Calculated properties

According to r2SCAN on r2SCAN+rVV10 geometries, a C atom (bonded to 3 C and Ru; C-C 1.41 to 1.50 Å, C-Ru 2.20 Å; one of 2 alike) of intact adsorbed (2,4-dimethylpentadienyl)(ethylcyclopentadienyl)ruthenium on Mo(110) (clean surface) (at a coverage of 0.89/nm²) (remark: partly dissociated, with a bond stretched by over 18%) has a ground-state Bader charge of C of -0.09 e, a C Bader charge (core-hole state, incl. hole charge) of -1.18 e, a Bader electron gain ΔN of the adsorbate in response to core ionization (overestimates the transferred charge) of 0.88 and a highest minus lowest initial-state C 1s core-level shift (CLS) among like atoms of 0.07 eV.

According to r2SCAN on r2SCAN+rVV10 geometries, a C atom (in C7H10Ru; bonded to 2 H and 2 C) of the adsorbed product of the step Si-H* + Ru(EtCp)(dmpd) → Si-Ru(EtCp)* + Hdmpd (dmpd = 2,4-dimethylpentadienyl) on Si(100)-(2×1), with one H on each dimer atom (coverage 0.85 per nm²) (remark: the product may have lower forms) has a ground-state Bader charge of C of 0.10 e, a C Bader charge (core-hole state, incl. hole charge) of -1.07 e and a Bader electron gain ΔN of the adsorbate in response to core ionization (overestimates the transferred charge) of 0.28.

According to r2SCAN on r2SCAN+rVV10 geometries, a surface C atom (bonded to 3 H, and to C of the adsorbate; 1.1 Å below the adsorbate-free surface's top heavy atom) beside reacted acetylacetone (enol) (turned into C6H11O2 (with CH3 from the slab, on Si)) on SiO2(101) (α-cristobalite, OSiMe3: 2.4 nm⁻², OH: 2.4 nm⁻²) (at a coverage of 0.61/nm²) (remark: one of several forms of this termination; other products may be lower) has a ground-state Bader charge of C of -0.04 e and a C Bader charge (core-hole state, incl. hole charge) of -1.09 e.

According to r2SCAN on r2SCAN+rVV10 geometries, a C atom (bonded to O and Co; one of 6 alike) of gaseous dicobalt hexacarbonyl tert-butylacetylene (CCTBA) (molecule in isolation) has a ground-state Bader charge of C of 0.99 e, a C Bader charge (core-hole state, incl. hole charge) of 0.43 e and a highest minus lowest initial-state C 1s core-level shift (CLS) among like atoms of 0.23 eV.

At the r2SCAN on r2SCAN+rVV10 geometries level, a C atom (in C3H9Si; bonded to 3 H and Si; C-Si 1.87 Å) of reacted SiMe3Cl (split into C3H9Si (on O) and Cl (on Hf)) on fluorinated monoclinic HfO2(001), with 7.6 bridging F per nm² (coverage 0.95 per nm²) (remark: one of several forms of this termination; the surface is metastable, as it has a lower form; other products may be lower) shows a ground-state Bader charge of C of -0.72 e, a C Bader charge (core-hole state, incl. hole charge) of -1.40 e and a Bader electron gain ΔN of the adsorbate in response to core ionization (overestimates the transferred charge) of 0.12.

At the DFT-r2SCAN level, the Ge_In–C_O center in c-In2O3 (charge +3, on the In site with 6 O at 2.13 to 2.23 Å, atom: C with 2 O at 1.29 to 1.30 Å and 1 Ge at 1.96 Å, part of the defect) shows a ground-state Bader charge of C of 1.27 e.

At the r2SCAN on r2SCAN+rVV10 geometries level, a C atom (in C8H10O2Ru; bonded to 2 H, C and Ru; one of 2 alike) of the adsorbed product of the step Ru(dmbd)(CO)3 → Ru(dmbd)(CO)2* + CO* (dmbd = 2,3-dimethylbutadiene) on Ru(0001) (clean surface) (at a coverage of 0.99/nm²) (remark: the product may have lower forms) shows a ground-state Bader charge of C of -0.11 e and a highest minus lowest initial-state C 1s core-level shift (CLS) among like atoms of 0.07 eV.

At the r2SCAN on r2SCAN+rVV10 geometries level, a C atom (bonded to 3 H and C; one of 3 alike) of intact adsorbed AlEt3 on hydroxylated α-Al2O3(0001) termination with 15.3 μ-OH/nm² (at a coverage of 0.73/nm²) shows a ground-state Bader charge of C of 0.02 e, a C Bader charge (core-hole state, incl. hole charge) of -1.09 e, a Bader electron gain ΔN of the adsorbate in response to core ionization (overestimates the transferred charge) of 0.07 and a highest minus lowest initial-state C 1s core-level shift (CLS) among like atoms of 0.10 eV.

At the r2SCAN on r2SCAN+rVV10 geometries level, a C atom (bonded to 3 H and Al; one of 3 alike) of intact adsorbed AlMe3 on amorphous Si3N4 with 4.3 NH2 and 4.3 NH per nm² (coverage 0.86 per nm²) (remark: one small patch, and a learned potential made the glass; the surface is metastable, as it has a lower form) shows a ground-state Bader charge of C of -0.66 e, a C Bader charge (core-hole state, incl. hole charge) of -1.35 e, a Bader electron gain ΔN of the adsorbate in response to core ionization (overestimates the transferred charge) of 0.10 and a highest minus lowest initial-state C 1s core-level shift (CLS) among like atoms of 0.25 eV.

At the r2SCAN on r2SCAN+rVV10 geometries level, a C atom (in C2H5; bonded to 2 H and C, and to O of the surface) of reacted GaEt3 (split into C2H5Ga (on Ir and O), C2H5 (on O) and C2H5 (on Ir)) on Ir(111) surface with a 1/4 ML (2×2) oxygen overlayer in fcc hollow sites (at a coverage of 0.98/nm²) (remark: other products may be lower) shows a ground-state Bader charge of C of 0.47 e, a C Bader charge (core-hole state, incl. hole charge) of -0.58 e and a Bader electron gain ΔN of the adsorbate in response to core ionization (overestimates the transferred charge) of 0.92.